First-principles data

r2SCAN ΔSCF on r2SCAN+rVV10 geometries predicts that a surface Si atom (bonded to 4 Co and 2 Si, and to C of the adsorbate; 1.0 Å below the adsorbate-free surface's top heavy atom) beside reacted CF (split into C (on Si) and F (on Si)) on adsorbate-free (111) surface of CoSi2 with Si/Co/Si as its top three atomic layers (surface coverage 0.91 nm⁻²) (remark: its lab check passed, but had no case like this; other products may be lower) has a core-level Si 2p3/2 binding energy (from the Fermi level, calibrated to one measured line) of 99.70 eV, a core-level Si 2p3/2 binding-energy shift (relative to the substrate's own line) of 0.31 eV, an initial-state part of the Si 2p3/2 shift (relative to the substrate's own line) of 0.28 eV and a final-state (screening) part of the Si 2p3/2 shift (relative to the substrate's own line) of 0.03 eV.